monoclinic scandium borate (P2_1/c) by r2SCAN meta-GGA → net moment 0.00 μB per atom
rhombohedral MgBe3B2N2 (R3m) by r2SCAN meta-GGA → net moment 0.00 μB per atom
Ir6Zn2B (Fm-3m) by r2SCAN meta-GGA → net moment 0.00 μB per atom
tetragonal Mg3GaAlTe4 (magnesium gallium aluminum telluride) (I-4m2) by r2SCAN+rVV10 → net moment 0.00 μB per atom
tetragonal Tb5Fe12Sb7 (terbium iron antimonide) (P4/mmm) by r2SCAN meta-GGA (remark: 4f moments left out; the magnetic order is undecided) → net moment 1.37 μB per atom
trigonal BiCdI2 (bismuth cadmium iodide) (P-3m1) by r2SCAN+rVV10 → net moment 0.00 μB per atom
trigonal Sr2LuS3 (strontium lutetium sulfide) (P-3m1) by r2SCAN meta-GGA → net moment 0.00 μB per atom
CdO2 (Cmce) by r2SCAN meta-GGA → net moment 0.00 μB per atom
tetragonal Pb6ZrO8 (lead zirconium oxide) (I4/mmm) by r2SCAN meta-GGA → net moment 0.00 μB per atom
MgSn2Te3 (P-3m1) by r2SCAN+rVV10 → net moment 0.00 μB per atom
BaSr3In5Ga3Ge15 (R3) by r2SCAN+rVV10 → net moment 0.00 μB per atom
tetragonal intermetallic Hf4NbPtBi2 (I4/mcm) by r2SCAN meta-GGA (remark: the magnetic order is undecided) → net moment 0.10 μB per atom
triclinic Cs2Li2TiO4 (cesium lithium titanium oxide) (P-1) by HSE06 hybrid DFT → net moment 0.00 μB per atom
hexagonal KW3S3 (potassium tungsten sulfide) (P6_3/m) by r2SCAN meta-GGA → net moment 0.00 μB per atom
orthorhombic Zn2Ge5N8 (Cmc2_1) by r2SCAN meta-GGA → net moment 0.00 μB per atom
monoclinic Ga3Ge2As2 (Cm) by GGA-PBEsol → net moment 0.00 μB per atom